| Crystal | Space group | Case | Theory | Result |
|---|---|---|---|---|
| WMo$_{4}$S$_{4}$Se$_{6}$ | Cm, monoclinic | - | N12 | hole effective mass m$_{h}$* harmonically averaged over directions 0.889 m_e |
| TaN | P$\bar{6}$2m, hexagonal | Ag-for-Ta substitution (AgTa) (3-fold site), 1 of 18 replaced | PBEsol | density of states within about 0.4 eV of the Fermi energy 0.201 states/eV per atom |
| AuAlS$_{2}$ | P4$_{2}$/m, tetragonal | - | HSE06 | computed band gap 4.5 eV |
| La$_{3}$SnSb$_{2}$ | Immm, orthorhombic | (010) surface, 9.7 Å thick film | r2SCAN | computed band gap 0.0 eV |
| Co$_{2}$Ga$_{2}$Ge | P$\bar{3}$m1, trigonal | (10$\bar{1}$0) surface, 10.2 Å thick film | MACE-MPA-0 (machine-learned potential) | E$_{surf}$ 1.7 J/m² |
| RbAlS$_{2}$ | C2, monoclinic | - | OFR2 | computed largest E$_{g}$ near the Fermi energy 3.325 eV; computed energy separation between the highest filled and lowest empty states 3.325 eV |
| Si2GeSn | I212121 | Pb substituting for Si (next to 2 Ge and 2 Si), 1 in 16 | HSE12+SOC | computed largest E$_{g}$ near the Fermi energy 0.800 eV; computed energy separation between the highest filled and lowest empty states 0.800 eV |
| ZrRuIrRh | Pmmm | - | mBEEF | density of states within about 0.4 eV of the Fermi energy 0.940 states/eV per atom |
| Pt$_{2}$Ni$_{2}$Cu$_{2}$Al$_{9}$ | P$\bar{3}$m1, trigonal | neutral vacancy on the Ni sublattice (VNi), 45-atom supercell, elemental reference states | PET-OMat-S (machine-learned potential) | E$_{f}$ 2.2 eV |
| ZrPtIn | F-43m | neutral Pt-on-In antisite, 24-atom cell, from the pure elements | PBEsol | E$_{f}$ 0.6 eV |
| Ca$_{2}$RhPdSn$_{4}$ | Amm2, orthorhombic | Cu-for-Rh substitution (CuRh), 1 of 4 replaced | PBEsol | substitution energy E$_{sub}$ 1.2 eV |
| Be$_{2}$SSe | I$\bar{4}$2d, tetragonal | Br-for-S substitution (BrS), 1 of 8 replaced | LDA | computed largest E$_{g}$ near the Fermi energy 2.275 eV; computed energy separation between the highest filled and lowest empty states 0.000 eV |